First-principles data

r2SCAN predicts that Hf-site Na (Na_{Hf}) in HfO2 (space group Pca2_1) has a distance from the Na atom to its nearest neighbour, O (charge +1) of 2.07 Å and a displacement of the Na atom from the lattice site (charge +1) of 0.32 Å.